First-principles data

| compound | space group | case | method | γ_surf [J m-2] |
|---|---|---|---|---|
| NbMoB | Cmcm | (061) facet | DFT (r2SCAN) | 3.33 |
| Ca2TiO4 | Pbam | (101) facet | DFT (r2SCAN) | 0.92 |